| Formula | Space group | Method | Electronic DOS in a window of about ±0.2 eV centered on the Fermi energy [states/eV per atom] | Spin polarisation near the Fermi level [%] | Largest on-site spin moment [Bohr magnetons] |
|---|---|---|---|---|---|
| Cd4Fe4CO | Pmmm | PBEsol | 0.876 | -66.93 | 2.837 |